Calculated properties

Compound & Symmetry & Case & Method & Result \\
\hline
Al$_3$ZnTi$_2$ & #65 & spin-orbit: if heavy & phonons alone in r2SCAN, at 300 K & intrinsic (phonon-limited) resistivity ρ$_e$-ph at T = 300 K (r²SCAN plus SOC correction, if any) 14.68 uOhm cm; electron λ$_{mfp}$ (300 K, r2SCAN, any SOC correction applied) 10.4 nm \\
YCa$_2$ & #139 & - & DFT (PBEsol) & mass per unit volume 2.55 g/cc; energy relative to competing phases 111 meV/atom; Fermi-level density of states 1.60 per eV per atom \\
Zr$_4$Hf$_3$GeO$_{16}$ & #111 & - & HSE06 hybrid DFT & formation energy from the elements -3.35 eV per atom \\
Na$_5$C$_4$S$_2$ & #63 & ISPIN = 1 & r2SCAN meta-GGA & formation energy from the elements -0.65 eV per atom \\
BiNa$_2$SbSe$_4$ & #8 & - & r2SCAN meta-GGA & formation energy from the elements -0.79 eV per atom \\
Ag2BeSiSe4 & I-42m & - & revTPSS & mass per unit volume 5.30 g/cc \\
lutetium borate & #167 & temperature: 300, grain: 20 & Boltzmann equation in PET-MAD, on a structure that the potential relaxed and DFT didn't & mean LTC in 20 nm grains at 300 K from Boltzmann transport calculations using a machine-learned force field 3.26 W/mK \\
ScRh(BO3)2 & R-3 & - & r2SCAN meta-GGA & mass per unit volume 4.62 g/cc; energy relative to competing phases 13 meV/atom; cohesive energy E$_c$ 6.39 eV per atom \\
NaAl(CN2)2 & Pnma & - & r2SCAN+rVV10 & computed energy band gap 4.58 eV \\
AuFeO$_2$ & #166 & temperature: 300 & HSE06 hybrid DFT & HSE06-BTE ratio of four-phonon to total scattering for heat-conducting modes at T = 300 K 16.5 %; phonon mean free path at 50% cumulative lattice thermal conductivity at 300 K (BTE, HSE06) 89.9 nm \\
PtGeTe & #198 & - & r2SCAN's bands fitted to HSE06's (with spin-orbit coupling) & HSE06+SOC band gap of the bands used (negative for band overlap) 0.54 eV \\
C$_{14}$H$_3$F$_4$ & #174 & - & r2SCAN meta-GGA & mass per unit volume 1.97 g/cc; energy relative to competing phases 48 meV/atom; cohesive energy E$_c$ 6.12 eV per atom; Fermi-level density of states 0.07 per eV per atom \\